Calculated properties

According to r2SCAN meta-GGA, CuIn2 (space group Fm-3m) has a lowest optical phonon frequency at Γ (imaginary shown as negative) of 122.4 cm⁻¹. According to DFT (PBEsol), B5P2AsBi2 (space group C2) (pressure: 20 GPa) has a lowest optical phonon frequency at Γ (imaginary shown as negative) of 125.1 cm⁻¹, an ε∞ (isotropic average) of 12.24 and a polarization-averaged long-wavelength refractive index of 3.499. According to PET-OMat-S (machine-learned potential), Li4SrSb2 (space group R-3m) has a lowest optical phonon frequency at Γ (imaginary shown as negative) of 61.64 cm⁻¹. According to r2SCAN meta-GGA, CaMgZn2Al (space group I-4m2) (+1.5% biaxial strain in the (001) plane) has a lowest optical phonon frequency at Γ (imaginary shown as negative) of 102.2 cm⁻¹. According to DFT (PBEsol), ordered LiGe2Sb2.5As0.5 (space group Cm) has a lowest optical phonon frequency at Γ (imaginary shown as negative) of 27.45 cm⁻¹. According to r2SCAN meta-GGA, ordered Cd0.8Zn0.2S0.8Se0.2 (space group R3m) (biaxially strained by +2.4% in the (0001) plane) has a lowest optical phonon frequency at Γ (imaginary shown as negative) of 29.81 cm⁻¹, an ε∞ (isotropic average) of 5.735 and a polarization-averaged long-wavelength refractive index of 2.395. According to PET-OMAD-S (machine-learned potential), A15 V3Ge (space group Pm-3n) (under uniaxial strain of -1.5% in the [001] direction, other dimensions fixed) has a lowest optical phonon frequency at Γ (imaginary shown as negative) of 139.3 cm⁻¹. At the PET-MAD-S 1.6 (machine-learned potential) level, rhombohedral BaBiO3 (space group R-3) (+2.25% biaxial strain in the (11-20) plane, other dimensions held) (remark: doubtful: the cells may differ in a second way, such as a distortion that only some of them made, so their differences needn't come from the stated change) shows a lowest optical phonon frequency at Γ (imaginary shown as negative) of 51.71 cm⁻¹. At the r2SCAN+D3(BJ) level, In2Si4O11 (space group P-1) shows a lowest optical phonon frequency at Γ (imaginary shown as negative) of -216.7 cm⁻¹. According to rVV10, ordered YOBr0.5I0.5 (space group P4mm) (+4.5% [110]/[001] shear strain) has a lowest optical phonon frequency at Γ (imaginary shown as negative) of 60.61 cm⁻¹. According to DFT-LDA, P2O2Se (space group I4/mmm) has a lowest optical phonon frequency at Γ (imaginary shown as negative) of -400.0 cm⁻¹. According to optPBE-vdW, MgPtPd2 (space group P4/mmm) (+2% (001) biaxial strain, out-of-plane dimension fixed) has a lowest optical phonon frequency at Γ (imaginary shown as negative) of 105.8 cm⁻¹. At the optB88-vdW level, Li2TeI6 (space group R-3) shows a lowest optical phonon frequency at Γ (imaginary shown as negative) of 47.59 cm⁻¹. According to SevenNet-l3i5+D3(BJ) (machine-learned potential), Bi4As2Se3 (space group P-3m1) (-1% [1-100] uniaxial strain) has a lowest optical phonon frequency at Γ (imaginary shown as negative) of 29.27 cm⁻¹. According to r2SCAN meta-GGA, Pb2CaAsBr2Cl (space group P4/mmm) (remark: doubtful) has a lowest optical phonon frequency at Γ (imaginary shown as negative) of -71.50 cm⁻¹. At the rVV10 level, Sn4ZrS4Se6 (space group P3m1) shows a lowest optical phonon frequency at Γ (imaginary shown as negative) of 13.42 cm⁻¹. According to r2SCAN+rVV10, TiWS2Te2 (space group P-6m2) has a lowest optical phonon frequency at Γ (imaginary shown as negative) of 30.73 cm⁻¹. According to PET-OMat-S (machine-learned potential), Pb3SnSe3Te (space group R3m) (-2% biaxial strain in the (0001) plane) has a lowest optical phonon frequency at Γ (imaginary shown as negative) of 27.79 cm⁻¹. According to PET-OMAD-S+D3(BJ) (machine-learned potential), KIBr2 (space group R-3m) has a lowest optical phonon frequency at Γ (imaginary shown as negative) of 43.23 cm⁻¹. According to DFT (PBEsol), SiO2 (space group P21) has a lowest optical phonon frequency at Γ (imaginary shown as negative) of 37.43 cm⁻¹, an ε∞ (isotropic average) of 2.226 and a polarization-averaged long-wavelength refractive index of 1.492. When SiO2 (phase not stated) is measured, the electronic permittivity is 2.37. When SiO2 (quartz, P3121) is measured, the refractive index is 1.553 (at 589.3 nm, 293 K). At the r2SCAN meta-GGA level, In2AlP2As (space group Cm) (pressure: 1 GPa) shows a lowest optical phonon frequency at Γ (imaginary shown as negative) of 45.60 cm⁻¹. At the HISS level, Mo4N3 (space group I4/mmm) shows a lowest optical phonon frequency at Γ (imaginary shown as negative) of -355.4 cm⁻¹. At the r2SCAN+D3(BJ) level, XeF2 (space group I4/mmm) (pressure: 2 GPa) shows a lowest optical phonon frequency at Γ (imaginary shown as negative) of 146.5 cm⁻¹. According to r2SCAN+rVV10, MnTeF (space group P3m1) (remark: not the ground state) has a lowest optical phonon frequency at Γ (imaginary shown as negative) of 101.7 cm⁻¹.